First-principles data

Crystal & System & Theory & Remark & Minimum Hf–F bond length [angstrom] & Length of the longest hafnium–fluorine bond [angstrom] & Minimum Hf–O bond length [angstrom] & Length of the longest hafnium–oxygen bond [angstrom] \\
\hline
fluorinated ($\bar{1}$11) facet of m-HfO$_2$ (θ_F = 18.3 nm⁻²) & surface Hf atom (bonded to 4 F and 4 O; 2.2 Å below the adsorbate-free surface's top heavy atom) beside intact adsorbed RuO4, surface concentration Γ = 0.76 nm⁻² & r2SCAN+rVV10 & the surface is metastable, as it has a lower form; a bond of the surface opens & 1.92 & 2.22 & 2.09 & 2.40 \\